Simulation summary

Compound  Symmetry  Case  Method  Remark  Result
the reaction CCHCHCHCC* + O* → CCCHCHCC* + OH* on Mo(321)  -  -  r2SCAN+rVV10//rev-vdW-DF2  not checked against measurements  reaction energy (each species adsorbed separately) 0.57 eV
bare Cu(111)  -  reaction [C2H5S]* + Ru(EtCp)2 → EtCp* + [C2H5S]Ru(EtCp) (Ru(EtCp)2 = bis(ethylcyclopentadienyl)ruthenium) at a full inhibitor layer of ethanethiol (bound by EtSH → C2H5S* + ½ H2; 6.1 per nm²), less one molecule per cell,, 1.48 nm² cell, gas at 10 Pa  transition-state theory on rev-vdW-DF2//r2SCAN+rVV10  not checked against measurements; a lower path may exist; from a constrained structure, not a true saddle; with estimated vibrations  log10 of the net rate per site in s⁻¹, ignoring competing reactions (150 °C) -41.5; log10 of the net rate per site in s⁻¹, ignoring competing reactions (250 °C) -33.7; log10 of the net rate per site in s⁻¹, ignoring competing reactions (350 °C) -28.3
the aqueous cleavage of the Si-Si bond of SiH(SiH3)(OH)-SiH3 (a cluster model of silicon) by acid hydrolysis with H3O⁺  -  3 further explicit waters, etchant at 1 mol/L, associative path  ωB97M-V/SMD//B3LYP-D4  this method missed its lab check; a structure keeps a stray imaginary mode; probably too high, as the hydronium must stay beside the bond  electronic energy of the intermediate relative to the separated reactants (adduct) -12.8 kJ/mol
indium gallium oxide (amorphous, 1 In per 5 Ga)  -  Ga atom (bonded to 5 O at 1.88 to 2.06 Å), quenched structure 1, no defects  r2SCAN with semicore states  such values missed their lab check; a learned potential made the glass  quadrupole coupling C_Q of ⁷¹Ga -16.7 MHz
rutile TiO2  -  (111) film at 0% biaxial strain, space group P42/mnm, the ideal rutile cell's axes a ≤ b, single domain at 0 K and fixed strain  LDA  the same calculation in r2SCAN+rVV10 missed its lab check; undoped rutile TiO2 comes out much too soft  mean static permittivity 242; static permittivity normal to the film 272; static permittivity along a 196; static permittivity along b 196; static permittivity along c 335
gas-phase ion-pair formation e⁻ + nPrCOOH → CH3CH2CHC(O)OH⁺ (rearranged) + H⁻ + e⁻  -  parent molecule: butyric acid  ωB97M-V//ωB97X-D3(BJ)  not checked against measurements  thermochemical threshold energy at 0 K 9.81 eV
niobium nitride NbN  P-6m2  Nb vacancy (V_{Nb}) diffusion, native-atom diffusion, not impurity diffusion  r2SCAN  not checked against measurements; activation energies built on it missed their lab check  migration barrier (in all three dimensions) 3.14 eV
gas-phase silylation reaction Nb(N(CH3)2)5 + SiH4 → Nb(N(CH3)2)4(SiH3) + HN(CH3)2  -  -  PW6B95-D3(BJ)//ωB97X-D3(BJ)  not checked against measurements  reaction enthalpy at 298 K 49.8 kJ/mol
yttrium-doped wurtzite AlN (16.7% of cation sites)  -  (0001) film, εxx = εyy = +3%, single SQS cell (Al40Y8N48), lowest unconstrained switching pathway found, 48 f.u. switched  PBEsol  not checked against measurements  switching barrier 52.6 meV per formula unit
SiC  F-43m  N substituting for Si at the (110) antiphase boundary, laterally displaced from the ideal structure, net charge +1 e (e > 0)  r2SCAN  not checked against measurements; the reference site may not be converged  segregation energy (on the site nearest the fault plane, negative if bound) -2.977 eV
β-Si3N4(0001) slab terminated by 6.0 NH2 and 6.0 NH per square nanometer of surface  -  C atom (in C8H10O2Ru; bonded to 3 C and Ru; one of 2 alike) of the adsorbed product of the step Ru(dmbd)(CO)3 → Ru(dmbd)(CO)2* + CO (dmbd = 2,3-dimethylbutadiene), adsorption density 0.67 nm⁻²  r2SCAN ΔSCF on r2SCAN+rVV10 geometries  not checked against measurements; the product may have lower forms  core-level C 1s binding-energy shift (relative to C bonded to 3 C and Ru in gaseous Ru(dmbd)(CO)3) -2.04 eV; initial-state part of the C 1s shift (relative to C bonded to 3 C and Ru in gaseous Ru(dmbd)(CO)3) -1.20 eV; final-state (screening) part of the C 1s shift (relative to C bonded to 3 C and Ru in gaseous Ru(dmbd)(CO)3) -0.84 eV
atomic C adsorbed on Si-terminated MnP-type RhSi(011) (axes b < a < c)  -  -  RPBE//rev-vdW-DF2  the same calculation in rev-vdW-DF2 missed its lab check  formation energy (against CH4(g) and H2(g)) 3.13 eV